crystal; system; method; remark; isotropic component of the ¹⁷⁷Hf hyperfine tensor [MHz]; ¹⁷⁷Hf dipolar HFC A_dip (A∥ = A_iso + 2A_dip) [MHz]
ferroelectric orthorhombic HfO2; Sc dopant on a Hf site (ScHf), charge 0, spin 1/2, about C1 symmetry, nucleus: Hf with 7 O at 2.03 to 2.24 Å, 2.24 Å from the atom with the most spin; PBEsol on HSE06 geometries; "a lower, rearranged state exists; the electron may be partly the host's own; the isotropic part lacks core polarization"; -11.1; 0.00